m-hafnium(IV) oxide, vanadium-on-hafnium substitution, N↑ − N↓ equivalent to 1 μB at q = 0 and 2 μB at q = -1 by HISS (remark: the host also self-traps holes; such barriers missed their lab check, and real ones can be far lower) → non-radiative hole-capture barrier by Marcus theory, starting from charge state -1 0.37 eV
diamond cubic elemental silicon, substitutional niobium, N↑ − N↓ equivalent to 0 μB at q = +1 and 1 μB at q = 0 by HSE06 (remark: other motions may carry the capture; one vibration describes it poorly; such barriers missed their lab check, and real ones can be far lower) → Eb (Marcus), electron capture, q = +1 0.13 eV
4H-SiC (P63mc), Hg on Si's site, on the hexagonal site of Si, net spin 2 μB at charge 0 and 1 μB at charge -1 by HISS (remark: such barriers missed their lab check, and real ones can be far lower) → non-radiative hole-capture barrier by Marcus theory, starting from charge state -1 0.66 eV